Calculated properties

1. baddeleyite-type hafnia, -2.25% isotropic strain within the (001) plane: PBEsol effective mass of electrons 1.22 m_e
2. lanthanum lead tantalum oxide LaPb2TaO6 (space group No. 148): WC effective mass of electrons 0.44 m_e
3. Sr2SbNbO6 (space group No. 87): AM05 effective mass of electrons 0.47 m_e
4. SnZrO3 (space group P4mm): r2SCAN effective mass of electrons 0.34 m_e